Within r²SCAN, SrScP2O8 [C2/m] is found to have an electrons per atom (filled shells, Sc 3d) of 1.1, a band centre from the valence band top (filled shells, Sc 3d) of -3.76 eV, an electrons per atom (filled shells, P 3p) of 1.0, a band centre from the valence band top (filled shells, P 3p) of -4.98 eV, an electrons per atom (filled shells, O 2p) of 5.0 and a band centre from the valence band top (filled shells, O 2p) of -2.76 eV.
Within r²SCAN, Ti5Sb3S [P63/mcm] is found to have an electrons per atom (filled shells, Ti 3d) of 3.1, a band centre from the Fermi level (filled shells, Ti 3d) of -2.01 eV, an electrons per atom (filled shells, Sb 5s) of 1.5, a band centre from the Fermi level (filled shells, Sb 5s) of -10.67 eV, an electrons per atom (filled shells, Sb 5p) of 3.7 and a band centre from the Fermi level (filled shells, Sb 5p) of -4.07 eV.
Within r²SCAN, PtPd6Ge2 [R-3m] is found to have an electrons per atom (filled shells, Ge 4p) of 2.7 and a band centre from the Fermi level (filled shells, Ge 4p) of -4.43 eV.
collinsite (Ca2Mg(PO4)2·2H2O) was studied in r²SCAN, where its electrons per atom (filled shells, H 1s) equals 0.4, its band centre from the valence band top (filled shells, H 1s) equals -7.37 eV, its electrons per atom (filled shells, P 3p) equals 1.0, its band centre from the valence band top (filled shells, P 3p) equals -4.58 eV, its electrons per atom (filled shells, O 2p) equals 5.1 and its band centre from the valence band top (filled shells, O 2p) equals -2.65 eV.
Zn6ZrSc [P-6m2] was studied in r²SCAN, where its electrons per atom (filled shells, Sc 3d) equals 2.4, its band centre from the Fermi level (filled shells, Sc 3d) equals -1.66 eV, its electrons per atom (filled shells, Zr 4d) equals 4.0, its band centre from the Fermi level (filled shells, Zr 4d) equals -1.84 eV, its electrons per atom (filled shells, Zn 3d) equals 10 and its band centre from the Fermi level (filled shells, Zn 3d) equals -7.46 eV.
Within r²SCAN, ordered Sn0.8Ge0.2S [I4] is found to have an electrons per atom (filled shells, Sn 5s) of 1.9, a band centre from the valence band top (filled shells, Sn 5s) of -6.01 eV, an electrons per atom (filled shells, Sn 5p) of 1.7, an electrons per atom (filled shells, Ge 4s) of 1.9, a band centre from the valence band top (filled shells, Ge 4s) of -7.11 eV and an electrons per atom (filled shells, Ge 4p) of 1.8.
SnRu2P [Pmmn] was studied in r²SCAN, where its electrons per atom (filled shells, Ru 4d) equals 7.4, its band centre from the Fermi level (filled shells, Ru 4d) equals -2.69 eV, its electrons per atom (filled shells, Sn 5s) equals 1.4, its band centre from the Fermi level (filled shells, Sn 5s) equals -7.76 eV, its electrons per atom (filled shells, Sn 5p) equals 2.5 and its band centre from the Fermi level (filled shells, Sn 5p) equals -3.38 eV.
Within r²SCAN, Re2Gd2Si2B [C2/m] is found to have an electrons per atom (filled shells, Gd 5d) of 2.1, a band centre from the Fermi level (filled shells, Gd 5d) of -2.80 eV, an electrons per atom (filled shells, Gd 4f) of 7.0, a band centre from the Fermi level (filled shells, Gd 4f) of -5.08 eV, an electrons per atom (filled shells, Re 5d) of 6.0 and a band centre from the Fermi level (filled shells, Re 5d) of -2.97 eV.
Within r²SCAN, Ru2Ca2As2N [C2/m] is found to have an electrons per atom (filled shells, N 2p) of 4.2 and a band centre from the Fermi level (filled shells, N 2p) of -5.55 eV.
Within r²SCAN, GaIrNi3 [P21/c] is found to have an electrons per atom (filled shells, Ni 3d) of 8.8, a band centre from the Fermi level (filled shells, Ni 3d) of -2.10 eV, an electrons per atom (filled shells, Ir 5d) of 8.0, a band centre from the Fermi level (filled shells, Ir 5d) of -3.58 eV, an electrons per atom (filled shells, Ga 4s) of 1.2 and a band centre from the Fermi level (filled shells, Ga 4s) of -7.82 eV.
Within r2SCAN+rVV10, C5H6N2O2 [Ibam] is found to have an electrons per atom (filled shells, N 2p) of 3.4 and a band centre from the valence band top (filled shells, N 2p) of -5.55 eV.
ZnBi2F12 [P-1] was studied in r2SCAN+rVV10, where its electrons per atom (filled shells, F 2p) equals 5.6 and its band centre from the valence band top (filled shells, F 2p) equals -1.54 eV.
Within r2SCAN+rVV10, Na2CeAcTe4 [P2/m] is found to have an electrons per atom (filled shells, Ce 5d) of 1.7, an electrons per atom (filled shells, Ce 4f) of 1.2, a band centre from the valence band top (filled shells, Ce 4f) of -0.15 eV, an electrons per atom (filled shells, Ac 6d) of 1.9, an electrons per atom (filled shells, Ac 5f) of 0.4 and a band centre from the valence band top (filled shells, Ac 5f) of -2.66 eV.
Mn3NbB2 [P6/mmm] was studied in r²SCAN, where its electrons per atom (filled shells, Nb 4d) equals 4.1, its band centre from the Fermi level (filled shells, Nb 4d) equals -2.51 eV, its electrons per atom (filled shells, Mn 3d) equals 5.8, its band centre from the Fermi level (filled shells, Mn 3d) equals -2.53 eV, its electrons per atom (filled shells, B 2p) equals 2.7 and its band centre from the Fermi level (filled shells, B 2p) equals -3.96 eV.
Within r2SCAN+rVV10, C17H26N2O9 [P1] is found to have an electrons per atom (filled shells, N 2p) of 3.8 and a band centre from the valence band top (filled shells, N 2p) of -4.62 eV.
C7H5NSSe [P21/c] was studied in r2SCAN+rVV10, where its electrons per atom (filled shells, C 2p) equals 2.7, its band centre from the valence band top (filled shells, C 2p) equals -5.37 eV, its electrons per atom (filled shells, H 1s) equals 0.7, its band centre from the valence band top (filled shells, H 1s) equals -6.67 eV, its electrons per atom (filled shells, N 2p) equals 3.6 and its band centre from the valence band top (filled shells, N 2p) equals -7.32 eV.
Within r²SCAN, In6Zn2RhZr2 [P4/mmm] is found to have an electrons per atom (filled shells, In 5s) of 1.1, a band centre from the Fermi level (filled shells, In 5s) of -6.26 eV, an electrons per atom (filled shells, In 5p) of 2.1 and a band centre from the Fermi level (filled shells, In 5p) of -3.70 eV.
Within r²SCAN, ytterbium aluminium garnet (Al5Yb3O12) is found to have an electrons per atom (filled shells, O 2p) of 5.1 and a band centre from the valence band top (filled shells, O 2p) of -2.61 eV.
InRbCs2O3 [C2/m] was studied in r2SCAN+rVV10, where its electrons per atom (filled shells, Cs 5p) equals 5.9, its band centre from the valence band top (filled shells, Cs 5p) equals -7.65 eV, its electrons per atom (filled shells, Rb 4p) equals 5.9, its band centre from the valence band top (filled shells, Rb 4p) equals -10.36 eV, its electrons per atom (filled shells, In 5s) equals 0.7 and its band centre from the valence band top (filled shells, In 5s) equals -4.31 eV.
Ag2KRb3H6 [P-3m1] was studied in r²SCAN, where its electrons per atom (filled shells, H 1s) equals 1.5 and its band centre from the valence band top (filled shells, H 1s) equals -1.83 eV.
Within r²SCAN, FeYGe3 [Cmcm] is found to have an electrons per atom (filled shells, Ge 4p) of 2.8 and a band centre from the Fermi level (filled shells, Ge 4p) of -3.96 eV.
La6P2TeS3 [C2/m] was studied in r2SCAN+rVV10, where its electrons per atom (filled shells, La 5d) equals 2.0, its electrons per atom (filled shells, La 4f) equals 0.2, its band centre from the Fermi level (filled shells, La 4f) equals -2.45 eV, its electrons per atom (filled shells, P 3p) equals 3.8, its band centre from the Fermi level (filled shells, P 3p) equals -2.67 eV and its electrons per atom (filled shells, Te 5s) equals 1.5.
Within r²SCAN, TiIrPdAl [I-4m2] is found to have an electrons per atom (filled shells, Ti 3d) of 2.8, a band centre from the Fermi level (filled shells, Ti 3d) of -2.80 eV, an electrons per atom (filled shells, Ir 5d) of 8.1, a band centre from the Fermi level (filled shells, Ir 5d) of -3.47 eV, an electrons per atom (filled shells, Pd 4d) of 9.2 and a band centre from the Fermi level (filled shells, Pd 4d) of -4.33 eV.
VTiH4 [P4/mmm] was studied in r²SCAN, where its electrons per atom (filled shells, Ti 3d) equals 3.0, its band centre from the Fermi level (filled shells, Ti 3d) equals -2.90 eV, its electrons per atom (filled shells, V 3d) equals 4.0, its band centre from the Fermi level (filled shells, V 3d) equals -2.40 eV, its electrons per atom (filled shells, H 1s) equals 1.2 and its band centre from the Fermi level (filled shells, H 1s) equals -6.67 eV.
Within r2SCAN+rVV10, C5H13N3O3 [P-1] is found to have an electrons per atom (filled shells, N 2p) of 3.3 and a band centre from the valence band top (filled shells, N 2p) of -5.76 eV.
Within r²SCAN, Ni12Sr2P7 [P-6] is found to have an electrons per atom (filled shells, Ni 3d) of 8.9, a band centre from the Fermi level (filled shells, Ni 3d) of -2.34 eV, an electrons per atom (filled shells, P 3p) of 4.0 and a band centre from the Fermi level (filled shells, P 3p) of -5.02 eV.
Within r²SCAN, Ba2ZnGa4Si3 [P-4m2] is found to have an electrons per atom (filled shells, Ba 5p) of 5.9, a band centre from the Fermi level (filled shells, Ba 5p) of -13.87 eV, an electrons per atom (filled shells, Zn 3d) of 10, a band centre from the Fermi level (filled shells, Zn 3d) of -7.50 eV, an electrons per atom (filled shells, Ga 4s) of 1.3 and a band centre from the Fermi level (filled shells, Ga 4s) of -6.56 eV.
Co3Y4Ge8 [Pmm2] was studied in r²SCAN, where its electrons per atom (filled shells, Y 4d) equals 2.2, its band centre from the Fermi level (filled shells, Y 4d) equals -2.73 eV, its electrons per atom (filled shells, Co 3d) equals 8.0, its band centre from the Fermi level (filled shells, Co 3d) equals -1.69 eV, its electrons per atom (filled shells, Ge 4s) equals 1.4 and its band centre from the Fermi level (filled shells, Ge 4s) equals -8.96 eV.
Al3Ti12Si [Pmmm] was studied in r²SCAN, where its electrons per atom (filled shells, Ti 3d) equals 2.9, its band centre from the Fermi level (filled shells, Ti 3d) equals -1.29 eV, its electrons per atom (filled shells, Al 3p) equals 2.7, its band centre from the Fermi level (filled shells, Al 3p) equals -2.31 eV, its electrons per atom (filled shells, Si 3p) equals 3.4 and its band centre from the Fermi level (filled shells, Si 3p) equals -3.20 eV.
IrNiYGe2 [I-4m2] was studied in r²SCAN, where its electrons per atom (filled shells, Y 4d) equals 2.1, its band centre from the Fermi level (filled shells, Y 4d) equals -2.92 eV, its electrons per atom (filled shells, Ni 3d) equals 8.8, its band centre from the Fermi level (filled shells, Ni 3d) equals -2.39 eV, its electrons per atom (filled shells, Ir 5d) equals 8.1 and its band centre from the Fermi level (filled shells, Ir 5d) equals -3.41 eV.
GaAuSr [P-6m2] was studied in r²SCAN, where its electrons per atom (filled shells, Au 5d) equals 9.7, its band centre from the Fermi level (filled shells, Au 5d) equals -4.78 eV, its electrons per atom (filled shells, Ga 4s) equals 1.6, its band centre from the Fermi level (filled shells, Ga 4s) equals -6.11 eV, its electrons per atom (filled shells, Ga 4p) equals 2.7 and its band centre from the Fermi level (filled shells, Ga 4p) equals -2.02 eV.
Within r²SCAN, Ga2Pd2MgY [P-3m1] is found to have an electrons per atom (filled shells, Ga 4p) of 2.5 and a band centre from the Fermi level (filled shells, Ga 4p) of -2.73 eV.